DFT results

[r2SCAN] Ni₂SeY₂ in R3̄m: atomic volume = 20 Å³ per atom
[r2SCAN] PSe₅Zr₄ in C2/m: CIELAB lightness L* = 70, colour parameter a* = 3, b* = 9, CIELAB chroma C* = 10